DFT results

Task: estimate the HISS+SOC result for a (11-20)-oriented RaAs2O6 surface (P-31m) (9.9 Å thin film).
Answer: electron affinity 2.83 eV

Q: What does HSE06 give for a neutral vacancy on the germanium sublattice (4-fold site) in Ga4ZnSr2Ge3 (P-4m2) (40 atoms per supercell)?
A: The density of states within about 0.4 eV of the Fermi level is 0.246 states/eV per atom.

Task: estimate the mBEEF result for bismuth-site manganese in trirutile-type Bi2MgO6 (site fraction 1/8) (remark: doubtful: it includes the strain energy of another functional's geometry).
Answer: substitution energy -1.08 eV

Q: What does PBEsol+DMFT give for germanium-site indium in Mn6Ge2P (P-62m) (site fraction 1/6)?
A: The largest lasting moment of a d shell in the paramagnet is 2.723 μB and the largest instantaneous moment of a d shell is 3.080 μB.